Computed values

r²SCAN predicts that a neutral O interstitial in Pd3In2S2 in R-3m (28-atom cell) has a largest shift of a host atom of 0.407 Å. r²SCAN predicts that the neutral barium vacancy (11-fold site) in Ba8IrO2 in P-1, #2 (periodic cell with 33 atoms) has a largest shift of a host atom of 1.608 Å. r²SCAN predicts that the neutral oxygen vacancy (site 2 of 5) in HfZrO4 in I4_1md, #109 (periodic cell with 48 atoms) has a largest shift of a host atom of 0.088 Å. r²SCAN gives the neutral lithium interstitial in MgLu2TiO6 in P2_1/c, #14 (periodic cell with 40 atoms) a largest shift of a host atom of 0.290 Å. r²SCAN gives neutral interstitial germanium in Ca2PdCu4Ge3 in P-4m2, #115 (periodic cell with 30 atoms) a largest shift of a host atom of 1.494 Å. r²SCAN predicts that neutral antisite lutetium on the lanthanum sublattice (site 2 of 2) in La2YLu3O9 in P3m1, #156 (periodic cell with 60 atoms) (remark: doubtful: a reported test of magnetic order or of stability may not show what is said of it) has a largest shift of a host atom of 0.744 Å. r²SCAN gives a neutral O interstitial in In5AlPSb5 in P1 (36-atom cell) a largest shift of a host atom of 0.615 Å. r²SCAN predicts that a neutral N interstitial in Zr3Mo3N4 in R32 (40-atom cell) has a largest shift of a host atom of 0.157 Å. r²SCAN predicts that neutral interstitial indium in In3PAs2 in Cm, #8 (periodic cell with 36 atoms) has a largest shift of a host atom of 0.224 Å. r²SCAN gives a neutral Ti interstitial in MnTiF6 in R-3 (32-atom cell) a largest shift of a host atom of 0.230 Å. r²SCAN predicts that the neutral oxygen interstitial in Sr2Ir2CuSi3 in Amm2, #38 (periodic cell with 32 atoms) has a largest shift of a host atom of 0.259 Å. r²SCAN gives a neutral C interstitial in Hf5VC2N4 in P3m1 (48-atom cell) a largest shift of a host atom of 1.266 Å. r2SCAN+rVV10 predicts that neutral interstitial selenium in W3MoS7Se in Pm, #6 (periodic cell with 24 atoms) (remark: doubtful: the cells may differ in a second way, such as a distortion that only some of them made, so their differences needn't come from the stated change) has a largest shift of a host atom of 1.027 Å. r²SCAN gives neutral interstitial sulfur in TiSn3S7Se in R3m, #160 (periodic cell with 24 atoms) a largest shift of a host atom of 1.047 Å. r2SCAN+D3(BJ) predicts that neutral interstitial titanium in TiBr2 in C2/m, #12 (periodic cell with 36 atoms) has a largest shift of a host atom of 0.155 Å. r²SCAN gives neutral interstitial titanium in Ti6Sn2O in Fm-3m, #225 (periodic cell with 36 atoms) a largest shift of a host atom of 0.680 Å. r²SCAN predicts that neutral interstitial hafnium in HfPt2O6 in P-31m, #162 (periodic cell with 27 atoms) has a largest shift of a host atom of 1.198 Å. r²SCAN gives a neutral H interstitial in RbHS in Cmcm (24-atom cell) a largest shift of a host atom of 0.466 Å. r²SCAN gives the neutral hydrogen interstitial in MnFeSi2 in P2_1, #4 (periodic cell with 32 atoms) a largest shift of a host atom of 0.087 Å. r²SCAN predicts that the neutral hydrogen interstitial in HfTi3C2 in P6_3/mmc, #194 (periodic cell with 48 atoms) has a largest shift of a host atom of 0.052 Å. r²SCAN predicts that a neutral Cu interstitial in Na5CuO2Te in P4/mmm (36-atom cell) has a largest shift of a host atom of 0.138 Å. r²SCAN gives neutral interstitial palladium in MnPt4PdAs in P4/mmm, #123 (periodic cell with 28 atoms) a largest shift of a host atom of 0.113 Å. r²SCAN predicts that the neutral boron interstitial in Y8Bi3SbTe4 in R-3m, #166 (periodic cell with 32 atoms) has a largest shift of a host atom of 0.428 Å. r²SCAN predicts that the neutral hydrogen interstitial in SnGe3 in I-42d, #122 (periodic cell with 32 atoms) has a largest shift of a host atom of 0.509 Å. r²SCAN predicts that neutral interstitial calcium in Ca3Mg4 in P6_3/m, #176 (periodic cell with 28 atoms) has a largest shift of a host atom of 3.425 Å. r²SCAN predicts that the neutral gallium vacancy in Ta2IrGa3 in P6_3/mmc, #194 (periodic cell with 36 atoms) has a largest shift of a host atom of 0.324 Å. r²SCAN predicts that neutral interstitial arsenic in InAl5PAs5 in P3m1, #156 (periodic cell with 48 atoms) has a largest shift of a host atom of 1.532 Å. r²SCAN predicts that the neutral copper interstitial in TiSn3S4Se4 in C2, #5 (periodic cell with 24 atoms) has a largest shift of a host atom of 0.158 Å. r²SCAN gives a neutral B interstitial in Sc2GeSe in R-3m (28-atom cell) a largest shift of a host atom of 0.437 Å. r²SCAN predicts that the neutral nitrogen interstitial in CaAuCu4 in F-43m, #216 (periodic cell with 24 atoms) has a largest shift of a host atom of 0.442 Å. r²SCAN predicts that the neutral helium interstitial in Ta13Mo3 in Amm2, #38 (periodic cell with 32 atoms) has a largest shift of a host atom of 0.157 Å. r²SCAN gives neutral interstitial fluorine in AgSnF6 in P-1, #2 (periodic cell with 32 atoms) a largest shift of a host atom of 1.218 Å.